Computed values

Calculations on cubic rubidium borohydride(001) in F4̄3m, No. 216 (film 17.4 angstroms in thickness) with PBE yield a geometric slab thickness excluding atomic radii of 15.49 Å and a shortest interatomic distance of 1.231 Å.
Calculations on the (110) face of thortveitite (scandium disilicate) (film 15.4 angstroms in thickness) with PBE yield an E_vac − E_VBM of 7.15 eV.
With PBEsol, we obtain for Co₂NiSi₆(112̄0) in P3̄m1, No. 164 (film 5.7 angstroms in thickness) a density of states within about 0.2 eV of the Fermi energy of 0.528 states/eV per atom.
With MACE-MPA-0 (machine-learned potential), we obtain for Rb₂TeBr₅Cl in I4mm, No. 107 a highest Gamma-point phonon wavenumber of the calculated cell of 233.3 cm^-1.